FeMoTe2 (iron molybdenum telluride) (P3m1, No. 156) was studied in r2SCAN with spin–orbit coupling, where its orbital moments (spins along [0.50 1 0.05], Fe) equals 0.069 μB and its orbital moments (spins along [0.50 1 0.05], Mo) equals 0.001 μB.
MnPd7Ge2 (manganese palladium germanide) (I4/mmm, No. 139) was studied in r2SCAN with spin–orbit coupling, where its orbital moments (spins along c, Mn) equals 0.015 μB and its orbital moments (spins along a, Mn) equals 0.014 μB.
SrMnZrN3 (strontium manganese zirconium nitride) (P2_1/m, No. 11) was studied in r2SCAN with spin–orbit coupling, where its orbital moments (spins along [1 0 −0.46], Mn) equals -0.011 μB and its orbital moments (spins along [0.74 0 1], Mn) equals -0.002 μB.
Within r2SCAN with spin–orbit coupling, intermetallic Ta6VMn5 (Cmmm, No. 65) is found to have an orbital moments (spins along c, V) of -0.084 μB and an orbital moments (spins along a, V) of -0.075 μB.